DFT results

scalar-relativistic r2SCAN predicts that an isolated system of two neutral rubidium atoms (lowest electronic state found, classical scattering by the repulsive part of the potential, Rb striking Rb at rest, by laboratory energy) (remark: not checked against measurements) has a nuclear stopping cross section (at 200 eV) of 538 eV Å², a nuclear stopping cross section (at 600 eV) of 926 eV Å², a nuclear stopping cross section (at 2000 eV) of 1550 eV Å² and a nuclear stopping cross section (at 6000 eV) of 2440 eV Å².